crystal & symmetry & system & method & remark & volume change per Si atom relative to the pure host [Å^3] \\
\hline
InP & F-43m, no. 216 & ordered Si-for-In substitution (1 per 8 In sites), charge-neutral In7SiP8 cell with F-43m symmetry & r²SCAN & good to about 1 Å³ & -11.3 \\